DFT results

[DFT-PBEsol] Cr2MoNb2Ta (space group No. 65), +1.2% (010) biaxial strain (remark: without LO-TO splitting): highest-frequency Γ mode without LO–TO splitting = 253 cm^-1
[DFT-HSE06] BHfRh3 (space group No. 221) (remark: without LO-TO splitting): highest-frequency Γ mode without LO–TO splitting = 554 cm^-1
[DFT-r2SCAN] ClIMgO2PbSr (space group No. 8) (remark: without LO-TO splitting): highest-frequency Γ mode without LO–TO splitting = 602 cm^-1
[PET-OMat-S (machine-learned potential)] wurtzite CdSe (space group P63mc), -2% biaxial strain in the (10-10) plane (remark: without LO-TO splitting): highest-frequency Γ mode without LO–TO splitting = 182 cm^-1
[DFT-PBEsol] CoO3Ta (space group No. 148), same cell size and shape as CoVO3 (remark: without LO-TO splitting): highest-frequency Γ mode without LO–TO splitting = 689 cm^-1
[DFT-r2SCAN] As5BGa4 (space group No. 119) (remark: without LO-TO splitting): highest-frequency Γ mode without LO–TO splitting = 576 cm^-1
[PET-OMat-S (machine-learned potential)] TiMo2CN2 (space group P3m1) (remark: without LO-TO splitting): highest-frequency Γ mode without LO–TO splitting = 700 cm^-1
[SOGGA11] CNb2Si2Sr (space group No. 123) (remark: without LO-TO splitting): highest-frequency Γ mode without LO–TO splitting = 559 cm^-1
[DFT-r2SCAN] CuHg2InSe4 (space group No. 82) (remark: without LO-TO splitting): highest-frequency Γ mode without LO–TO splitting = 209 cm^-1
[PET-OMAD-S (machine-learned potential)] Ag2Ga2GeO6 (space group No. 12), 6 GPa (remark: without LO-TO splitting): highest-frequency Γ mode without LO–TO splitting = 651 cm^-1
[PET-OMAD-S (machine-learned potential)] B2 YZn (space group No. 221), 2 GPa (remark: without LO-TO splitting): highest-frequency Γ mode without LO–TO splitting = 157 cm^-1
[DFT-PBEsol] MgScSe2 (space group No. 166) (remark: without LO-TO splitting): highest-frequency Γ mode without LO–TO splitting = 268 cm^-1
[MACE-MPA-0 (machine-learned potential)] Pb3Zn3SeTe5 (space group P3m1), at 1.5 GPa (remark: without LO-TO splitting): highest-frequency Γ mode without LO–TO splitting = 191 cm^-1
[BEEF-vdW] Au2RhZr (space group No. 123) (remark: without LO-TO splitting): highest-frequency Γ mode without LO–TO splitting = 171 cm^-1
[SevenNet-l3i5 (machine-learned potential)] CdPb2Se5Zn2 (space group No. 160) (remark: without LO-TO splitting): highest-frequency Γ mode without LO–TO splitting = 188 cm^-1
[DFT-r2SCAN] Mg4Se3Te (space group No. 8) (remark: without LO-TO splitting): highest-frequency Γ mode without LO–TO splitting = 309 cm^-1
[DFT-r2SCAN] Al4InP4Sb (space group No. 160), -1.5% strain applied along the [11-20] axis (remark: without LO-TO splitting): highest-frequency Γ mode without LO–TO splitting = 467 cm^-1
[HSEsol] AlGeNi (space group No. 216), +1.6% strain applied along the [110] axis (remark: without LO-TO splitting): highest-frequency Γ mode without LO–TO splitting = 303 cm^-1
[DFT-HSE06] Al2Sc3Zn (space group No. 123) (remark: without LO-TO splitting): highest-frequency Γ mode without LO–TO splitting = 286 cm^-1
[SevenNet-l3i5 (machine-learned potential)] NbIr3 (space group Pm-3m), +0.75% biaxial strain in the (001) plane (remark: without LO-TO splitting): highest-frequency Γ mode without LO–TO splitting = 176 cm^-1
[DFT-PBEsol] BaCa2O6Se (space group No. 148) (remark: without LO-TO splitting): highest-frequency Γ mode without LO–TO splitting = 673 cm^-1
[rVV10] Pt2S3Se (space group No. 6), same cell size and shape as Sn2S3Se (remark: without LO-TO splitting): highest-frequency Γ mode without LO–TO splitting = 293 cm^-1
[DFT-PBEsol] YCd2AsO6 (space group R3), on the lattice of YCd2SbO6 (remark: without LO-TO splitting): highest-frequency Γ mode without LO–TO splitting = 631 cm^-1
[DFT-PBEsol] Cu3Mg3S4Te2 (space group No. 156) (remark: without LO-TO splitting): highest-frequency Γ mode without LO–TO splitting = 400 cm^-1
[DFT-PBEsol] AgPdY2 (space group No. 123) (remark: without LO-TO splitting): highest-frequency Γ mode without LO–TO splitting = 174 cm^-1
[DFT-PBEsol] BeCu2SnS4 (space group I-42m) (remark: without LO-TO splitting): highest-frequency Γ mode without LO–TO splitting = 563 cm^-1
[DFT-PBEsol] Bi2ScAlO6 (space group R3), +0.75% biaxial strain in the (0001) plane (remark: without LO-TO splitting): highest-frequency Γ mode without LO–TO splitting = 681 cm^-1
[DFT-r2SCAN] AgW5 (space group No. 65), +1% (001) biaxial strain (remark: without LO-TO splitting): highest-frequency Γ mode without LO–TO splitting = 204 cm^-1
[DFT-PBEsol] AsB4N2P (space group No. 160), +1.6% strain applied along the [11-20] axis (remark: without LO-TO splitting): highest-frequency Γ mode without LO–TO splitting = 1067 cm^-1
[PET-OMAD-S (machine-learned potential)] Ru3Ti (space group No. 221) (remark: without LO-TO splitting): highest-frequency Γ mode without LO–TO splitting = 258 cm^-1
[DFT-r2SCAN] Sb2Se5 (space group C2/c) (remark: without LO-TO splitting): highest-frequency Γ mode without LO–TO splitting = 262 cm^-1
[DFT-PBEsol] Ba2InNi2 (space group No. 166), 2 GPa (remark: without LO-TO splitting): highest-frequency Γ mode without LO–TO splitting = 235 cm^-1